First-principles data

Q: What does DD-PBE0 on HSE06 geometries give for Ti in an interstitial position (Ti(i)) in gallium nitride (charge +2, spin 1, about C3v symmetry, nucleus: Ga with 4 N at 1.82 to 2.12 Å and 1 Ti at 2.34 Å, 2.34 Å from the atom with the most spin, mean of 3 alike)?
A: The ⁶⁹Ga quadrupole coupling constant is -63.9 MHz and the Voronoi atomic spin population ρ is 0.041 electrons.